formula, space group, system, theory, remark, result
SnPdAuAg, "F-43m, cubic", "(110) surface, d_slab = 4.6 Å", HSE06 hybrid DFT, doubtful, DOS near EF (about ±0.2 eV) 0.348 states/eV per atom
ordered MgIn0.75Ga0.25, "P4/mmm, tetragonal", "(110) surface, d_slab = 9.1 Å", HSE06 hybrid DFT, -, DOS near EF (about ±0.2 eV) 0.386 states/eV per atom
Co6Ru, "R-3, rhombohedral", "(10-11) surface, d_slab = 8.3 Å", DFT (PBEsol), -, DOS near EF (about ±0.2 eV) 1.443 states/eV per atom; DOS spin polarization near EF -29.82 %; largest atomic spin magnetic moment 1.916 μ_B
FeSc2Mg, "P4/mmm, tetragonal", "(110) surface, d_slab = 4.4 Å", HSE06 hybrid DFT, -, DOS near EF (about ±0.2 eV) 0.648 states/eV per atom; DOS spin polarization near EF -16.34 %; largest atomic spin magnetic moment 2.838 μ_B